amorphous HfO2 with 6.7 OH/nm², reaction O-H* + HfCpCl3 → O-Hf(C5H5)Cl2* + HCl (HfCpCl3 = trichloro(cyclopentadienyl)hafnium) at a full inhibitor layer of acetylacetone (enol) (bound by Hacac + OH* → C5H7O2* + H2O; 3.3 per nm²), less one molecule per cell,, 1.19 nm² periodic slab, gas held at 10 Pa | transition-state theory on optB88-vdW//r²SCAN+rVV10 (remark: not checked against measurements; from a constrained structure, not a true saddle; one patch of a glass that a learned potential made; the inhibitors move aside, over an unknown barrier; the true top may be higher; with estimated vibrations) | log₁₀ of the net reaction rate per surface site (s⁻¹) at 150 °C, side reactions ignored: -6.4 | log₁₀ of the net reaction rate per surface site (s⁻¹) at 250 °C, side reactions ignored: -5.8 | log₁₀ of the net reaction rate per surface site (s⁻¹) at 350 °C, side reactions ignored: -5.3